When a La-on-Sr substitution in Sr2TiO3F2 in P4/nmm (Wyckoff position 2c at (0.25, 0.25, 0.4)) is calculated with r2SCAN with HSE06 band edges (remark: further charges may be stable), the number of unpaired electrons (q = +1) is 0.00 and the number of unpaired electrons (q = 0) is 1.
When the (110) surface of AuSc3O6 in P-1 (ending in O over O and O, from the bulk band edges) is calculated with r²SCAN, the CBM depth below vacuum is 4.4 eV.
When Co on Ta's site in HoTaO4 in C2/c is calculated with r2SCAN with HSE06 band edges (remark: 4f levels left out), the (1−/2−) charge transition level above the VBM is 2.41 eV, the (1−/2−) charge transition level below the CBM is 3.30 eV, the (2−/3−) charge transition level above the VBM is 3.59 eV and the (2−/3−) charge transition level below the CBM is 2.12 eV.
We ran r2SCAN with HSE06 band edges on H at an interstitial site in Mg6TiO8 in Fm-3m (under the most favorable growth conditions for the defect) and found that its formation energy with the Fermi level at midgap is 0.42 eV.
When BaYCoMnO5(001) surface in Pm (Mn-terminated, with 2 O beneath and, on the other side, O-terminated, with Ba beneath) is calculated with r²SCAN, the avg. surface energy γ_s is 0.93 J/m^2 and the azimuthally averaged mean surface stress (tensile > 0) is 1.6 N/m.
We ran r2SCAN with HSE06 band edges on O vacancy in DyMoO4Cl in C2/m (site 4i at 0.46 0 0.2, in the growth that favours it most) (remark: further charges may be stable) and found that its formation energy with the Fermi level at midgap is 1.12 eV.
When Mn2TiS6(0001) surface in P-3m1 (S-terminated, with Mn, S and S beneath) is calculated with r2SCAN+rVV10, the E_cleav is 21.4 meV Å⁻² and the half the trace of the surface stress tensor (tensile positive) is 0.1 N/m.
When an O-on-P substitution in Cu2P7 in C2/m (Wyckoff position 8j (0.12, 0.34, 0.17), chemical potential limit giving the lowest defect formation energy) is calculated with r2SCAN with HSE06 band edges (remark: further charges may be stable), the E_f(q = -1, E_F = E_VBM) is 2.55 eV.
We ran r2SCAN with HSE06 band edges on a Sn-on-In substitution in stannite-type CuZn2InSe4 and found that its no-phonon line energy for hole trapping by the defect in charge state 0 is 1.21 eV, its relaxation energy for hole capture in charge state 0 is 0.38 eV, its mean phonon energy of the q → q + 1 hole-capture transition with q = 0 is 19 meV, its lower limit of the Huang-Rhys parameter for hole capture at q = 0 is 20.3, its classical barrier for nonradiative hole capture in charge state 0 is 0.45 eV and its emission maximum assuming radiative hole capture by a center of charge 0 is 0.83 eV.
When double perovskite strontium yttrium ruthenate(010) surface (O-terminated, with O and Sr beneath, from the bulk band edges) is calculated with HSE, the CBM depth below vacuum is 4.2 eV.
We ran r2SCAN+rVV10 on the (10-12) surface of La2PtAs2 in P63/mmc (ending in La over half a plane of Pt and As) and found that its surface energy σ is 1.2 J/m^2.
We ran CCSD(T) embedded in RPA+ on Au_i diffusion in Si3N4 (silicon nitride) (β-phase, singly negative) (remark: this method missed its lab check) and found that its migration energy E_m parallel to [0 0 1] is 0.14 eV.
When the (001) surface of Mn3As in Cmcm (ending in Mn3As over Mn3As) is calculated with r²SCAN, the Δz of surface As (positive away from the slab center) is 0.11 angstrom.
We ran r²SCAN on Ca2BN2F(001) surface in Pnma (Ca-terminated, with N beneath) and found that its occupied surface-state level above the bulk VBM is 0.42 eV and its half the trace of the surface stress tensor (tensile positive) is -0.8 N/m.
When N on O's site in Al2MoO6 in P42/mnm (site 8j at 0.3 0.3 0.33) is calculated with r2SCAN with HSE06 band edges, the number of unpaired electrons (q = +3) is 0.00, the number of unpaired electrons (q = +1) is 0.00, the number of unpaired electrons (q = 0) is 1 and the number of unpaired electrons (q = -1) is 0.00.
We ran r2SCAN with HSE06 band edges on a F-on-O substitution in Ba3(VO)2(PO4)4 in P-1 (2i position, fractional coordinates 0.27, 0.69, 0.98) (remark: further charges may be stable) and found that its (1+/0) charge transition level above the VBM is 2.22 eV and its (1+/0) charge transition level below the CBM is 1.00 eV.
When a randomly substituted solid solution of ZnSixGe1−xN2 (x = 0.875) in Pna2_1 is calculated with HSE, the calculated energy gap including spin-orbit interaction is 4.71 eV, the calculated smallest direct gap is 4.91 eV and the calculated bandgap bowing coefficient b is 0.20 eV.
We ran r2SCAN+rVV10 with HSE06 band edges on a native Th interstitial in ThNI (thorium nitride iodide) in P4/nmm and found that its number of unpaired electrons (q = +4) is 0.00, its number of unpaired electrons (q = +3) is 1, its number of unpaired electrons (q = +2) is 2, its number of unpaired electrons (q = +1) is 1, its number of unpaired electrons (q = 0) is 0.00 and its number of unpaired electrons (q = -1) is 1.
When Ba2PdO3(110) surface in Immm (Ba2PdO2-terminated, with O beneath, from the bulk band edges) is calculated with r²SCAN, the CBM depth below vacuum is 2.6 eV.
We ran r²SCAN on the (0001) surface of MoB3 in R-3m (ending in half a plane of Mo over 3 B) and found that its half the trace of the surface stress tensor (tensile positive) is -0.3 N/m.
When a F-on-O substitution in K3OI in Pm-3m is calculated with r2SCAN+rVV10 with HSE06 band edges, the (1+/0) charge transition level above the VBM is 2.30 eV and the (1+/0) charge transition level below the CBM is 0.08 eV.
We ran r2SCAN with HSE06 band edges on interstitial H in BaAs2O6 in C2/c (in the growth that favours it most) and found that its formation energy with the Fermi level at midgap is 0.35 eV.
When La12MgIn3(100) surface in P4/mmm (terminated by 8 La, with La4MgIn3 beneath and, on the other side, La4MgIn3-terminated, with 8 La beneath) is calculated with r²SCAN, the avg. surface energy γ_s is 0.80 J/m^2 and the azimuthally averaged mean surface stress (tensile > 0) is 1.0 N/m.
When Ba2Nb5O9 in P4/mmm is calculated with r²SCAN, the d_NN(Nb–O) is 1.97 angstrom and the d_NN(Ba–O) is 2.86 angstrom.